DFT results

Formula, System, Method, Remark, Result
amorphous phase of In-Ga-Zn-O with 1:1:4 cation stoichiometry, "Zn atom (bonded to 4 O; 2.04 Å from the defect) at an O vacancy (charge +2; the missing O was bonded to 4 Zn; nearest metals Zn at 2.0 Å, Zn at 2.1 Å, Zn at 2.2 Å, Zn at 2.8 Å and Zn at 3.3 Å)", LAK on r2SCAN geometries, such values missed their lab check; a learned potential made the glass, ⁶⁷Zn quadrupolar coupling constant C_Q -14.2 MHz
amorphous phase of In-Ga-Zn-O with 5:1:6 cation stoichiometry, "Zn atom (bonded to 4 O; 2.11 Å from the defect) at an O vacancy (charge 0; the missing O was bonded to 2 In and 2 Zn; nearest metals In at 1.6 Å, Zn at 1.8 Å, Zn at 2.1 Å, In at 2.3 Å and Ga at 3.7 Å)", DFT (r2SCAN), such values missed their lab check; a learned potential made the glass, ⁶⁷Zn quadrupolar coupling constant C_Q -7.3 MHz; quadrupolar asymmetry parameter ηQ 0.68
amorphous InGaZnO4 (cooled at 3 K/ps), "Zn atom (bonded to 4 O; 3.65 Å from the defect) at interstitial H (charge -1; as a hydroxyl; nearest metals Zn at 2.5 Å, Ga at 2.7 Å, Ga at 2.8 Å, Zn at 2.8 Å and In at 2.9 Å)", HSE06 on r2SCAN geometries, "such values missed their lab check; a learned potential made the glass; metals trap two of the electrons, and in HSE06 such forms are almost never as stable as charge +1", ⁶⁷Zn quadrupolar coupling constant C_Q -11.5 MHz
amorphous phase of In-Ga-Zn-O with 1:1:2 cation stoichiometry, "Zn atom (bonded to 3 O; to 4 O without the defect; 2.50 Å from the defect) at an O vacancy holding one H (charge +1; as H on metal; the missing O was bonded to 1 In and 3 Zn; nearest metals Zn at 1.8 Å, In at 2.1 Å, Zn at 2.3 Å, Zn at 2.5 Å and Zn at 3.6 Å)", LAK on r2SCAN geometries, such values missed their lab check; a learned potential made the glass, ⁶⁷Zn quadrupolar coupling constant C_Q 49.0 MHz
amorphous In-Ga-Zn oxide (In:Ga:Zn = 1:3:6), "Zn atom (bonded to 4 O; to 5 O without the defect; 2.44 Å from the defect) at interstitial H (charge -1; as a hydroxyl; nearest metals Zn at 2.3 Å, Zn at 2.4 Å, Ga at 2.4 Å, Zn at 2.7 Å and Zn at 2.9 Å)", LAK on r2SCAN geometries, "such values missed their lab check; a learned potential made the glass; metals trap two of the electrons, and in HSE06 such forms are almost never as stable as charge +1", ⁶⁷Zn quadrupolar coupling constant C_Q -21.3 MHz
amorphous Ga-Zn mixed oxide with a molar Ga-to-Zn ratio of 1:2, "Zn atom (bonded to 4 O; 3.47 Å from the defect) at interstitial H (charge +1; as a hydroxyl; nearest metals Zn at 2.5 Å, Zn at 2.5 Å, Zn at 2.7 Å, Zn at 2.9 Å and Zn at 3.2 Å)", DFT (r2SCAN), "such values missed their lab check; a learned potential made the glass; includes a lasting rearrangement of the glass; the sign means little, as η is near 1", ⁶⁷Zn quadrupolar coupling constant C_Q -15.1 MHz; quadrupolar asymmetry parameter ηQ 0.91
amorphous In-Zn oxide (In:Zn = 1:1), "Zn atom (bonded to 4 O; 3.73 Å from the defect) at an O vacancy (charge +2; the missing O was bonded to 2 In and 1 Zn; nearest metals In at 2.0 Å, In at 2.1 Å, Zn at 2.8 Å, Zn at 3.3 Å and Zn at 3.5 Å)", LAK on r2SCAN geometries, such values missed their lab check; a learned potential made the glass, ⁶⁷Zn quadrupolar coupling constant C_Q -17.9 MHz
amorphous In-Ga-Zn oxide (In:Ga:Zn = 4:2:3), "Zn atom (bonded to 5 O; 3.26 Å from the defect) at interstitial H (charge +1; as a hydroxyl; nearest metals Ga at 2.5 Å, In at 2.5 Å, In at 2.6 Å, Ga at 2.7 Å and In at 2.8 Å)", DFT (r2SCAN), "such values missed their lab check; a learned potential made the glass; the sign means little, as η is near 1", ⁶⁷Zn quadrupolar coupling constant C_Q 12.6 MHz; quadrupolar asymmetry parameter ηQ 0.95
amorphous phase of In-Ga-Zn-O with 2:1:3 cation stoichiometry, "Zn atom (bonded to 4 O; 2.33 Å from the defect) at interstitial H (charge +1; as a hydroxyl; nearest metals Zn at 2.3 Å, In at 2.3 Å, Zn at 2.4 Å, Ga at 2.7 Å and Zn at 3.0 Å)", LAK on r2SCAN geometries, such values missed their lab check; a learned potential made the glass, ⁶⁷Zn quadrupolar coupling constant C_Q -14.1 MHz
amorphous phase of In-Ga-Zn-O with 1:3:2 cation stoichiometry, "Zn atom (bonded to 5 O at 1.93 to 2.38 Å), melt-quench model no. 3, without defects", r2SCAN with semicore states, such values missed their lab check; a learned potential made the glass, ⁶⁷Zn quadrupolar coupling constant C_Q 17.4 MHz